| crystal | symmetry | case | functional | remark | result |
|---|---|---|---|---|---|
| product complex for the gas-phase silylation reaction WBr5 + SiH4 → W(SiH3)Br4 + HBr | - | spin doublet | r2SCAN-D4//ωB97X-D3(BJ) | not checked against measurements; strong spin-orbit coupling is left out | H − H(separated reactants) at 298 K 61.7 kJ/mol |
| aluminium (Al) | Fm-3m, cubic | decohesion at a (111) layer of magnesium atoms substituting for aluminum, 3.63 Mg atoms/nm² (1 per 4 primitive surface cells), charge-neutral supercell, cleaved between atomic layers 2.30 Å apart, Mg on the relaxed cleavage surface | DFT (r2SCAN) | - | net Bader charge of magnesium 1.44 e; d_min(Mg-Al) 2.839 Å; vertical position of Mg with respect to the outermost host atom (positive outward) 0.33 Å |
| elemental silicon (Si) | - | Nb_i, lowest-energy configuration for each charge state | hybrid DFT (HSE06) | the spin is unsure | hydrostatic strain-induced shift in formation energy for charge state q = +1 at ΔV/V = -1.5%, with EF at the valence band maximum 91 meV; hydrostatic strain-induced shift in formation energy for charge state q = +1 at ΔV/V = +1.5%, with EF at the valence band maximum -86 meV; change in defect formation energy at -2% biaxial strain in the (001) plane, most favorable orientation, charge state +1, Fermi level at the VBM 230 meV; change in defect formation energy at +2% biaxial strain in the (001) plane, most favorable orientation, charge state +1, Fermi level at the VBM 8 meV; change in defect formation energy at -1% strain under uniaxial stress along [110] for charge state +1, most favorable orientation, Fermi level at the VBM 106 meV; change in defect formation energy at +1% strain under uniaxial stress along [110] for charge state +1, most favorable orientation, Fermi level at the VBM 2 meV |
| gas-phase reaction Hf(SiMe3)4 → Hf(SiMe3)3 + SiMe3 | - | - | PBE0-D3(BJ) | not checked against measurements | reaction enthalpy for bond cleavage at 298 K 253.2 kJ/mol; reaction entropy ΔSr (298 K, 1 bar) 189 J/(mol K) |
| low-density amorphous InGaZnO4 (5.24 g/cm³) containing one interstitial H2 molecule | - | mean over sites beside voids | HSE06 (relaxed in HSE06) | a learned potential made the glass; not checked against measurements | lowest one-step dissociation barrier of H2 to M–H and O–H (charge 0) 0.54 eV; smallest site-to-site hopping barrier of H2 (one hop, charge 0) 0.92 eV |
| a-Al2O3 (7.2 OH/nm²) | - | reaction [C5H7O2]* + Mo(CO)6 → [C5H7O2]Mo(CO)5* + CO at a full inhibitor layer of acetylacetone (enol) (bound by Hacac + OH* → C5H7O2* + H2O; 3.6 per nm²), supercell area of 1.11 nm² | ωB97M-V//r2SCAN+rVV10 | not checked against measurements; one patch of a glass that a learned potential made; the slab has a lower form | transition-state energy relative to the separated reactants 0.71 eV; activation barrier relative to the adsorbed state 1.23 eV; energy change of reaction from isolated reactants to adsorbed products 0.30 eV; reaction energy from the separated reactants to the separated products 0.31 eV |
| bare (110) face of NiAl | - | surface Al atom (bonded to 6 Ni and 2 Al, and to O of the adsorbate; 0.2 Å above the adsorbate-free surface's top heavy atom) beside reacted MoOCl4 (split into Cl3MoO (on Al and Ni) and Cl (on Al and Ni)), areal coverage of 1.08 per square nanometer | r2SCAN ΔSCF on r2SCAN+rVV10 geometries | its lab check passed, but had no case like this; its calibration, in a metal, may not carry over; other products may be lower | binding energy Eb of the aluminum 2p3/2 level with respect to the Fermi energy after calibration to one experimental line 72.94 eV |
| gaseous MgBr(OH) | - | name: bromo(hydroxo)magnesium | PBE0-D3(BJ)//ωB97X-D3(BJ) | not checked against measurements | ionization energy without geometry relaxation 10.21 eV; adiabatic ionisation potential (AIP) 10.18 eV; electron affinity (vertical) 0.34 eV; EA_adiab 0.84 eV; anion vertical detachment energy 1.68 eV |
| the reactant complex of the gas-phase oxidative addition CuCl + NH3 → CuH(NH2)Cl | - | singlet | r2SCAN-D4//ωB97X-D3(BJ) | not checked against measurements | H − H(separated reactants) at 298 K -183.2 kJ/mol |
| gaseous GeCl(NMe2)2 | - | name: chlorobis(dimethylamido)germanium | ωB97M-V//ωB97X-D3(BJ) | not checked against measurements; spin-contaminated | ionization energy without geometry relaxation 7.71 eV |
| RuCp2 adsorbed on a free sheet of graphene | - | undissociated, 0.77 molecules/nm² | rev-vdW-DF2//r2SCAN+rVV10 | not checked against measurements | adsorption energy E_ads (negative = exothermic) -0.45 eV |
| gaseous Hf(NHMe)(OMe)3 | - | name: trimethoxo(methylamido)hafnium | ωB97M-V//ωB97X-D3(BJ) | - | N 2p contribution to the hole orbital after ionisation without geometry relaxation 74 %; H 1s contribution to the hole orbital after ionisation without geometry relaxation 10 %; O 2p contribution to the hole orbital after ionisation without geometry relaxation 7 %; Hf 5d contribution to the hole orbital after ionisation without geometry relaxation 5 %; root-mean-square orbital radius r_rms of the electron removed by vertical ionization 1.6 Å |
| Ruddlesden-Popper phase Sr2ZrO4 | - | P42/ncm, fully optimized at zero pressure, axes referred to the Ruddlesden-Popper aristotype, a ≤ b | r2SCAN+rVV10 | this method missed its lab check | soft TO mode frequency for E ∥ a 144 cm^-1; soft phonon frequency for polarization along b 144 cm^-1; soft-mode frequency along the c axis 177 cm^-1; Δε_soft/ε_ion along a 0.22; soft-mode fraction of the ionic dielectric tensor component ε_ion,bb 0.22; soft-mode fraction of the ionic dielectric constant along c 0.29 |
| gas-phase dissociative electron attachment e⁻ + MoMeCl2 → MoMeCl⁻ + Cl | - | - | CCSD(T)//ωB97X-D3(BJ) | not checked against measurements | thermochemical threshold Eth(0 K) 2.46 eV |
| α-aluminium trifluoride | - | Cu_Al, μi = μi(pure element) for every species | r2SCAN with HSE06 band edges | not checked against measurements | E_form (EF at midgap) 8.54 eV; thermodynamically stable charge state at EF = E_VBM + Eg/2 -1 e |
| bare (110) face of GaAs | - | surface As atom (bonded to 3 Ga, and to Hf of the adsorbate; 0.3 Å below the adsorbate-free surface's top heavy atom) beside the adsorbed product of the step HfCl4 → HfCl3* + Cl*, areal coverage of 0.74 per square nanometer | r2SCAN+rVV10 | the product may have lower forms | shortest As-Ga bond distance 2.45 Å; maximum bond distance r_max(As–Ga) 2.56 Å; As–Hf(ads) bond length 2.59 Å |
| the fcc Rh(111) / 4 atomic planes of bcc Mo(110) / fcc Rh(111) junction | - | listed from the bottom up, matched at 6:5:6 surface cells, strained by up to 3%, each crystal's close-packed rows turned from the last one's by 19° then 19°, the two leads twinned | DFT (r2SCAN) | an idealized interface; a lower structure may exist | σ_Bader(Rh, bottom) -4.2 e/nm²; molybdenum net Bader charge per unit area 8.4 e/nm²; net Bader charge of the upper Rh normalised to interface area -4.2 e/nm² |
| dissociation of adsorbed SiH into adsorbed H and Si on Ru(10-15) | - | - | harmonic transition-state theory on r2SCAN+rVV10//rev-vdW-DF2 | the same calculation in rev-vdW-DF2 missed its lab check on barriers | log10 of the backward rate constant in site⁻¹ s⁻¹ at 300 °C and unit coverages 9.2 |
| gaseous CHF2CF2 | - | name: 1,1,2,2-tetrafluoroethyl radical | ωB97M-V//ωB97X-D3(BJ) | not checked against measurements | ionization energy without geometry relaxation 10.14 eV; electron affinity (vertical) 0.54 eV; anion vertical detachment energy 2.64 eV |
| Si2H6 adsorbed on bare Cu(111) | - | coverage 1.14 per nm², intact | r2SCAN+rVV10 | partly dissociated, with a bond stretched by over 18%; at best metastable, as a reacted form is lower in r2SCAN+rVV10 | ΔΦ_ads -0.45 eV |
| a-SiO2 slab carrying 1.4 free OH per nm² of surface | - | etch step (*O)3Si(OH) + H2O(g) → (*O)2Si(OH)2 + *OH (H2O breaking the Si-O back bond), four-coordinate Si site, Si-O = 1.62/1.64/1.64/1.66 Å in the initial state, 1.66 Å bond dissociates, 1.45 nm² periodic cell | RPBE//r2SCAN+rVV10 | not checked against measurements; one patch of a glass that a learned potential made; one site of one small amorphous model; the surface is metastable, as it has a lower form | adsorption energy E_ads before reaction (negative = exothermic) -0.47 eV |
| the gas-phase reaction [ZnH(OiPr)]2 → 2 ZnH(OiPr) | - | - | r2SCAN-D4//PBE0-D3(BJ) | not checked against measurements | dissociation enthalpy ΔH at 298 K 164.9 kJ/mol |
| Lu-substituted wurtzite Al0.67Sc0.33N (4.17% cation-site substitution) | - | no applied stress, one SQS realization with cell contents Al30Sc16Lu2N48, uniformly poled (one domain) | r2SCAN+rVV10 | this method missed its lab check | piezoelectric charge coefficient (d33) 27.0 pm/V; piezoelectric charge coefficient (d31) -9.7 pm/V; piezoelectric charge coefficient (d15) -2.2 pm/V; substrate-clamped piezoelectric response d33,f along c 13.55 pm/V |
| TiOsGe | Ima2 | r2SCAN structure, axes c < a < b | r2SCAN + spin-orbit coupling + Boltzmann transport with a constant mean free path | the same calculation in r2SCAN missed its lab check; the mean Hall coefficient's sign depends on the scattering that is assumed; so anisotropic that a polycrystal's value can lie far from the mean | weak-field ordinary Hall coefficient at 295 K with the magnetic field along the a axis -3.58 ×10⁻¹⁰ m³/C; ordinary Hall effect (OHE) coefficient in a weak b-axis magnetic field at 295 K (negative for electrons) 7.32 ×10⁻¹⁰ m³/C; low-field ordinary Hall coefficient RH at 295 K for B ∥ c -8.62 ×10⁻¹⁰ m³/C; ordinary Hall effect (OHE) coefficient averaged over orientations at 295 K (weak field, negative for electrons) -1.63 ×10⁻¹⁰ m³/C |
| single gas-phase pair of neutral Ne and Sn atoms | - | lowest electronic state found, unrestricted calculation | scalar-relativistic Hartree-Fock | unlike r2SCAN's | N↑ − N↓ at 0.4 Å separation 2; N↑ − N↓ at 0.45 Å separation 2 |
| a-HfO2 (6.7 OH/nm²) | - | Mo(CO)6 adsorbed, 1.19 nm² surface unit cell, gas-phase pressure of 10 Pa | transition-state theory on rev-vdW-DF2//r2SCAN+rVV10 | not checked against measurements; one patch of a glass that a learned potential made | log10 θeq of the intact molecule at 250 °C, neglecting reactions -8.4 |
| atomic N adsorbed on amorphous Si3N4 with 4.3 NH2 and 4.3 NH per nm² | - | surface concentration 0.86E14 cm-2 | rev-vdW-DF2//r2SCAN+rVV10 | not checked against measurements; one small patch, and a learned potential made the glass; the surface is metastable, as it has a lower form; a bond of the surface opens | adsorption energy E_ads (negative = exothermic) -3.36 eV; binding energy relative to ½ N2 (negative = more stable than ½ N2) 1.79 eV |
| zircon-type hafnium(IV) silicate | - | Mo_Si | hybrid DFT (HSE06) | less sure for a partly filled d or f shell; the host's gap may be too narrow | (−/3−) CTL above the VBM 6.45 eV; (−/3−) CTL below the CBM 0.77 eV |
| surface dissociation step CoH(PF3)2* + * → Co(PF3)2* + H* on Co/Si-terminated CoSi(100) | - | - | harmonic transition-state theory on rev-vdW-DF2 | this method missed its lab check on barriers; a bond is so stretched that an adsorbate may be little more than its pieces | log10 of the backward rate constant in site⁻¹ s⁻¹ at 300 °C and unit coverages 11.0 |
| atomic H adsorbed on Sc/Si-terminated ScSi(010) (axes c < a < b) | - | - | rev-vdW-DF2 | - | d_min(H–Sc), adsorbate H to surface Sc 2.06 Å |
| zinc-blende SiGe | - | Ge_i, ordered compound, not a random alloy, M_tot(q = +2) = 0 μB, M_tot(q = +1) = 1 μB | DD-r2SCAN | one charge is never the lowest (negative U) | configuration-coordinate difference ΔQ between the q = +2 and q = +1 equilibrium geometries 1.82 amu^½ Å; maximum displacement of any atom between the q = +2 and q = +1 geometries 0.08 Å |
| Au adatom on a freestanding 2H-WSe2 monolayer | - | - | hybrid DFT (HSE06) | not checked against measurements | ΔHf(q = 0) vs fcc Au 2.50 eV |